DFT results

[r2SCAN] (101) BaAl2Si2 surface (space group I4/mmm, #139), film thickness 8.0 Å: work function = 4.1 eV